Calculated properties

r2SCAN with HSE06 band edges run on Ta3N5 [Cmcm, No. 63], Mg_i (remark: a further charge may be stable; a lower state may be missing) finished: highest stable charge = 2 e, lowest stable charge = 0.00 e
HSE run on In3AlAs4 [P-43m, No. 215], S_As, alloy with ordered site occupancies (remark: this method missed its lab check) finished: highest stable charge = 1 e, lowest stable charge = 0.00 e
DD-RSH-CAM run on InAl7N8 [Cm, No. 8], Cr_Al, ordered compound, not a random alloy, Wyckoff site 4b, 4 × N at d_avg = 1.89 Å (remark: this method missed its lab check) finished: highest stable charge = 1 e, lowest stable charge = -1 e
r2SCAN+rVV10 with HSE06 band edges run on α-Bi2Te3, C_i (remark: a lower state may be missing; a charge may not be stable; a further charge may be stable; this method missed its lab check) finished: highest stable charge = 4 e